First-principles data

MgSn4Se5 (R-3m), -1% biaxial strain in the (0001) plane
functional: HSE06
computed band gap: 0.00 eV

YCu₅Sb (P4/mmm, #123)
functional: optB88-vdW
remark: doubtful: it includes the strain energy of another functional's geometry
formation energy: 0.14 eV/atom

ZrGaAl₂ (I4/mmm, #139), external pressure of 20 GPa
functional: PBEsol
lowest optical phonon at the zone centre (negative if imaginary): 103.3 cm⁻¹

NbP₂ (niobium diphosphide) (C2/m, #12), uniaxial strain ε = +3.6% along [010]
functional: r²SCAN
remark: without LO-TO splitting
highest zone-center phonon frequency: 447 cm-1